Fe2Co5 (P-1, no. 2)
functional: r2SCAN
Vzz at the Fe nucleus: -1.22 ×10²¹ V/m²
η of the EFG at Fe: 0.93

K2TlPdF6 (C2/m, no. 12)
functional: r2SCAN
cell volume per atom: 17.7 Å3/atom

AgPSe3 (C2/m, no. 12)
functional: r²SCAN+rVV10
calculated bandgap energy: 0.98 eV

TlCrOsO6 (P312, no. 149)
functional: r2SCAN
average net Bader charge per Tl atom: 1.65 e
average net Bader charge per Cr atom: 1.95 e
average net Bader charge per Os atom: 2.51 e
average net Bader charge per O atom: -1.02 e